Computed values

DFT (r2SCAN) predicts that Cl on O's site in amorphous In-Zn oxide (In:Zn = 5:1) (remark: a learned potential made the glass; not checked against measurements; the sites that gave a value needn't be typical) has a width (standard deviation) of the distribution over sites of V_O filling energies (from half a molecule of Cl$_2$, charge going from +2 to +1, E$_F$ = E$_{CBM}$) of 0.29 eV.
vdW-DF2 predicts that ZrCp(NMe2)3 adsorbed on bare TiN(111), ending in Ti (molecular adsorption, coverage 0.68 nm⁻²) (remark: the same calculation in r2SCAN+rVV10 missed its lab check; at best metastable, as a reacted form is lower in r2SCAN+rVV10) has an adsorption energy, defined as E(adsorbate/surface) − E(surface) − E(free adsorbate) of -1.99 eV.
binary-encounter-Bethe (BEB) theory on G0W0 levels//ωB97X-D3(BJ) gives gaseous GeHFCl (name: chlorofluorogermyl radical) (remark: not checked against measurements) a 70 eV total electron ionisation (EI) cross-section of 7.94 Å², a 100 eV total electron ionisation (EI) cross-section of 7.76 Å², a 200 eV total electron ionisation (EI) cross-section of 6.22 Å², a 500 eV total electron ionisation (EI) cross-section of 3.68 Å² and a 1000 eV total electron ionisation (EI) cross-section of 2.24 Å².
rev-vdW-DF2 gives the reaction RhCl3* + Si* → RhCl2* + SiCl* on Rh(111) precovered with 9.9 Si per nm² (1.01 nm² cell) (remark: this method missed its lab check on clean surfaces' barriers; the clean surface's value is doubtful) a ΔΔE_TS (covered − clean, each vs. gas phase) of -0.47 eV.
rev-vdW-DF2 predicts that ethanethiol adsorbed on clean TiC(100) (molecular adsorption, coverage 0.82 nm⁻²) (remark: the same calculation in r2SCAN+rVV10 missed its lab check; at best metastable, as a reacted form is lower in r2SCAN+rVV10) has an adsorption energy, defined as E(adsorbate/surface) − E(surface) − E(free adsorbate) of -0.78 eV.
r2SCAN ΔSCF on r2SCAN+rVV10 geometries predicts that a surface O atom (bonded to Hf, and to Si of the adsorbate; accepting an H bond from O; 1.0 Å below the adsorbate-free surface's top heavy atom) beside reacted SiI4 (split into I3Si (on O) and I (on Hf)) on amorphous HfO2 with 6.7 OH per nm² (coverage 0.84 per nm²) (remark: its lab check passed, but had no case like this; one small patch, and a learned potential made the glass; other products may be lower) has an E$_B$(O 1s) (adsorbate-free surface E$_{vac}$ = 0, calibrated to one experimental line) of 535.79 eV, a XPS chemical shift of O 1s from the substrate component of 1.44 eV, an initial-state part of BE(O 1s) − BE(substrate O 1s) of 1.03 eV and a screening component of the substrate-referenced oxygen 1s binding-energy shift of 0.41 eV.
DFT (r2SCAN) predicts that the recoil ejection of MoF from the surface of monolayer of MoS2, then modified (S replaced by F: 8.6 per nm²) (kick along the outward normal to the group MoF as a whole with ligands that it shared with its neighbours, which has 3 Mo-S, 2 Mo-F and 2 F-Mo bonds to the surface and whose Mo lies 1.90 Å below the highest atom, 1.40 nm² cell at 0 K) has a mean Bader charge ⟨q_F⟩ of its bonding partners before the recoil of -0.72 e, a mean Bader charge ⟨q_Mo⟩ of its bonding partners before the recoil of 1.23 e and a mean Bader charge ⟨q_S⟩ of its bonding partners before the recoil of -0.52 e.
DFT (r2SCAN) gives chlorine-doped cubic-phase ZnS (F-43m) (Cl on 3.12% of S sites, 8.0×10²⁰ Cl atoms per cm³) (neutral dopants in a periodic supercell, undoped r2SCAN lattice parameters, without SOC) (remark: not checked against measurements; the sampled k-points may miss some valleys) a Fermi level referenced to the CBM in the charged, jellium-compensated undoped cell with as many conduction electrons of 1.013 eV.
hybrid DFT (HSE06) predicts that an osmium-on-gallium substitution in zinc blende gallium arsenide [No. 216] (charge 0, spin 1/2, about C3v symmetry, nucleus: Ga with 4 As at 2.45 Å, 8.09 Å from the atom with the most spin, mean of 3 alike) (remark: sensitive to the k-mesh; the isotropic part lacks core polarization) has a ⁶⁹Ga A-tensor eigenvalue of least magnitude of 30.8 MHz, an intermediate-magnitude principal value of the ⁶⁹Ga hyperfine tensor of 31.4 MHz and a ⁶⁹Ga A-tensor eigenvalue of largest magnitude of 34.0 MHz.
DD-PBE0 on HSE06 geometries predicts that an interstitial hydrogen atom adjacent to a carbon-on-nitrogen substitution in boron nitride [No. 216] (charge -1, spin 1/2, about Cs symmetry, nucleus: B with 1 C at 1.56 Å and 3 N at 1.58 to 1.59 Å, 2.16 Å from the atom with the most spin) (remark: this charge is never the stable one) has an isotropic hyperfine parameter a for ¹¹B of 26.5 MHz, a b(¹¹B) (A∥ = a + 2b) of 1.85 MHz, a C$_Q$(¹¹B) of -1.52 MHz and an atomic spin population (Voronoi partitioning) of 0.039 electrons.
HSE06 on r2SCAN geometries gives a Zn atom (bonded to 4 O; 2.75 Å from the defect) at interstitial H (charge +1; as a hydroxyl; nearest metals Zn at 2.4 Å, Zn at 2.4 Å, Zn at 2.6 Å, Ga at 2.7 Å and Zn at 2.7 Å) in amorphous gallium zinc oxide with an atomic Ga:Zn ratio of 1:1 (remark: such values missed their lab check; a learned potential made the glass; includes a lasting rearrangement of the glass) a ⁶⁷Zn C_Q of -15.8 MHz.
HSE06 ΔSCF on r2SCAN+rVV10 geometries gives an N atom (in NH4, which has no bond to the surface; bonded to 4 H; donating 3 H bonds to S) of reacted NH3 (turned into NH4 (with H from the slab, with no bond to the surface)) on zinc-blende ZnS(110), with one H2S for each top Zn, a third of them split into SH and H (coverage 0.82 per nm²) (remark: its lab check passed, but had no case like this; the surface is metastable, as it has a lower form; other products may be lower) an E$_B$(N 1s) (adsorbate-free surface E$_{vac}$ = 0, calibrated to one experimental line) of 407.21 eV.
r2SCAN ΔSCF predicts that a vacancy on the oxygen sublattice adjacent to a sodium-on-magnesium substitution in B1 magnesium oxide (charge +1, atom: Mg with 5 O at 1.96 to 2.07 Å, 2.3 Å from the defect) (remark: such values missed their lab check, which had only other elements; the frozen core may make Mg's shifts 10 to 20% too large) has a change in magnesium 2p binding energy from its perfect-crystal value of 0.75 eV, an initial-state component of the magnesium 2p XPS chemical shift, referenced to the defect-free host of 0.79 eV and a final-state term of the Mg 2p CLS (referenced to the defect-free bulk) of -0.04 eV.
DFT (r2SCAN) predicts that an O atom (bonded to 3 In and 1 Zn; 3.88 Å from the defect) at an O vacancy (charge +2; the missing O was bonded to 4 In; nearest metals In at 2.2 Å, In at 2.4 Å, In at 2.5 Å, In at 2.8 Å and Zn at 3.3 Å) in amorphous In-Ga-Zn-O (In:Ga:Zn = 3:1:1) (remark: not checked against measurements; a learned potential made the glass; includes a lasting rearrangement of the glass; without the cell's charged background, about 0.2 eV higher per unit of positive charge; with the core hole its sign may differ) has an initial-state O 1s core-level binding energy shift relative to the O average in the defect-free film of 0.17 eV and an O 1s BE shift (initial state only, same atom, defective minus pristine) of 0.22 eV.
hybrid DFT (HSE06) gives near-interfacial interstitial C in a stack of nitrided SiO$_2$ on the polar faces of 4H-SiC (2.2 Å into the amorphous SiO2 from interface 2, the C face, (000-1), of 4H-SiC against nitrided SiO2, bonded to 1 O + 1 Si at charge +2, bonded to 1 O + 2 Si at charge -2) (remark: one site in one model; a metastable level; includes a wider rearrangement of the stack; not converged with the cell's size; this method missed its lab check; includes rebonding) an ε$_{vert}$(+2 → +1) − E$_{VBM}$ of 4H-SiC of 2.84 eV, a lattice relaxation energy following the vertical +2 → +1 transition of 1.31 eV and a mass-weighted atomic displacement on charge capture or emission, ΔQ (+2/+1) of 7.7 amu^½ Å.
DFT-PBEsol gives the band of the bend of SiH bonded to three Si (6 modes per cell) at the reacting site before the step Si-H* + Hf(NEt2)4 → Si-Hf(NEt2)3* + HNEt2 on Si(100)-(2×1) with the dangling bond of each dimer atom saturated by H (cell area 1.2 nm²) an ω$_{harm}$ (intensity-weighted mean) of 585 cm⁻¹.
DFT (r2SCAN) predicts that an iridium-on-zirconium substitution in zirconium disilicide [No. 63] (element-rich limits at μ$_i$ = μ$_i$(pure element) or where a vacancy formation energy reaches zero, other compounds neglected) (remark: not checked against measurements) has a dissolution energy of Ir from bulk Ir (Zr-rich) of 2.06 eV and a dissolution energy of Ir from bulk Ir (Si-rich) of 0.48 eV.
DFT (LDA) predicts that monolayer Al$_2$Se$_2$Te in the α-In$_2$Se$_3$ structure with atomic sequence Se–Al–Se–Al–Te from bottom to top (relaxed from a polar starting structure with the fourfold-coordinated metal at the bottom and the sixfold-coordinated one on top) (remark: not checked against measurements) has a computed bandgap of 0.2 eV.
RPBE predicts that Mo substituted at Ni sites of the NiAl/bcc Ta (110)/(110) coincidence interface (area per solute 0.70 nm², surface cell ratio 2:3, relative rotation 0°, residual Ta strain 0.1% / 0.1%) (remark: not checked against measurements; an idealized interface, with no sites tried inside the Ta) has an E$_{seg}$ at the most stable segregation site, relative to a substitutional site in bulk NiAl (negative if bound) of -0.57 eV.
HISS + one-dimensional multiphonon theory with HSE06 coupling predicts that an interstitial fluorine atom adjacent to a silicon antisite on the carbon site in 4H-silicon carbide [No. 186] (at the k site of C, total magnetic moment 0 μ_B for q = +3 and 1 μ_B for q = +2) (remark: one charge is never the lowest (negative U); the repulsion is overstated; such values missed their lab check badly, and real capture can be far faster) has a hole capture cross section by direct multiphonon emission at 300 K for the defect in charge state +2 of 4.5e-21 cm².
transition-state theory on RPBE//r2SCAN+rVV10 gives the etch step (*N)3SiF + Cl(g) → (*N)2SiClF + *N• (Cl• breaking the Si-N back bond, from the Si side) on amorphous Si3N4 with 4.3 F and 4.3 NH per nm² (at a site with one Si that starts bonded to F at 1.58, N at 1.73, N at 1.77 and N at 1.80 Å, whose 1.80 Å bond breaks, 1.16 nm² cell) (remark: r2SCAN+rVV10 missed its lab check on barriers; a barrierless path may exist; a lower path may exist; for an etchant aimed at that atom, though a free one may go elsewhere; its edge-sharing tetrahedra may be unusually reactive; one patch of a glass that a learned potential made; one site of one small amorphous model; semilocal DFT tends to lower or remove radicals' barriers; the surface is metastable, as it has a lower form) a log10 k (k in s⁻¹, reaction from the adsorbed state, 25 °C) of 8.4.
RPBE at r2SCAN's lattice gives B on Ga's site next to Sc on Ga's site in wurtzite GaN [P63mc] (charge 0, Cs symmetry) an interatomic distance d_B–N from the defect B, averaged over 3 adjacent N atoms of 1.628 Å.
DFT (r2SCAN) gives an aluminum-on-silicon substitution in niobium disilicide [No. 180] a Bader charge on Al of 1.25 e, a μ(Al) of 0 μ_B, an Ω$_{rel}$ of 2.9 Å^3, a nearest Al–Si separation of 2.57 Å and a nearest Al–Nb separation of 2.67 Å.
DFT (r2SCAN) gives an O atom (neighbours Zn at 1.88 Å (which has 4 O), Zn at 1.95 Å (4 O), Zn at 1.99 Å (4 O), Zn at 2.02 Å (4 O); 2.68 Å from the defect) at an O vacancy with one H 2.3 Å away (charge -1; as H on metal; the missing O was bonded to 2 Ga and 1 Zn; the metals nearest to the vacant site are Ga at 1.6 Å, Ga at 1.8 Å, Zn at 2.5 Å, Zn at 2.9 Å and Zn at 3.3 Å) in amorphous gallium zinc oxide with an atomic Ga:Zn ratio of 1:5 (remark: not checked against measurements; a learned potential made the glass; metals trap two of the electrons, and in HSE06 such forms are almost never as stable as charge +1; without the cell's charged background, about 0.2 eV higher per unit of positive charge; with the core hole its sign may differ) an initial-state O 1s core-level binding energy shift relative to the O average in the defect-free film of -0.67 eV and an O 1s BE shift (initial state only, same atom, defective minus pristine) of -0.48 eV.